Simulation summary

According to HSE06 ΔSCF on r2SCAN+rVV10 geometries, a Ga atom (in C2H6GaO; bonded to O and C, and to 2 O of the surface) of the adsorbed product of the step O-GaEt2* + H2O → O-GaEt(OH)* + C2H6 (earlier: GaEt3 binds at O-H and loses Et as C2H6) on hydroxylated (010) face of beta-Ga2O3 bearing 5.8 terminal and 5.8 bridging OH groups per square nanometer (coverage 0.73 per nm²) (remark: its lab check passed, but had no case like this; its calibration, in a metal, may not carry over; the product may have lower forms) has a Ga 2p3/2 core ionization energy (relative to the vacuum level of the surface with no adsorbate, calibrated using one experimental peak) of 1122.96 eV.

At the r2SCAN ΔSCF on r2SCAN+rVV10 geometries level, a surface Ga atom (bonded to 3 As, and to 2 O of the adsorbate; 2.1 Å below the adsorbate-free surface's top heavy atom) beside reacted O3 (split into O2 (on As and Ga) and O (on As and Ga)) on clean In0.5Ga0.5As(110) surface (coverage 0.69 per nm²) (remark: its lab check passed, but had no case like this; the alloy is an ordered stand-in; its calibration, in a metal, may not carry over; other products may be lower) shows a Ga 2p3/2 core ionization energy (relative to the vacuum level of the surface with no adsorbate, calibrated using one experimental peak) of 1121.92 eV.

According to r2SCAN ΔSCF on r2SCAN+rVV10 geometries, a surface Ga atom (bonded to 3 N, and to N of the adsorbate; level with the adsorbate-free surface's top heavy atom; Ga-N 1.86 to 2.00 Å, Ga-adsorbate N 2.15 Å) beside the adsorbed product of the step NH3 → NH2* + H* (NH3 dissociates at a bond to H) on clean GaN(10-10) surface (coverage 1.01 per nm²) (remark: its lab check passed, but had no case like this; its calibration, in a metal, may not carry over; the product may have lower forms) has a Ga 2p3/2 core ionization energy (relative to the vacuum level of the surface with no adsorbate, calibrated using one experimental peak) of 1121.88 eV.

At the HSE06 ΔSCF on r2SCAN+rVV10 geometries level, a surface Ga atom (bonded to 3 As, and to O of the adsorbate; 0.4 Å below the adsorbate-free surface's top heavy atom; one of 3 alike) beside reacted N2O (split into N2 (with no bond to the surface) and O (on Ga)) on bare GaAs(110) (coverage 0.74 per nm²) (remark: its lab check passed, but had no case like this; its calibration, in a metal, may not carry over; other products may be lower) shows a Ga 2p3/2 core ionization energy (relative to the vacuum level of the surface with no adsorbate, calibrated using one experimental peak) of 1121.88 eV.

At the HSE06 ΔSCF on r2SCAN+rVV10 geometries level, a Ga atom (bonded to 3 Cl, and to O of the surface) of intact adsorbed GaCl3 on silanol-terminated α-quartz SiO2(0001) slab (geminal SiOH: 9.7 nm⁻²) (coverage 0.70 per nm²) (remark: its lab check passed, but had no case like this; its calibration, in a metal, may not carry over) shows a Ga 2p3/2 core ionization energy (relative to the vacuum level of the surface with no adsorbate, calibrated using one experimental peak) of 1124.50 eV.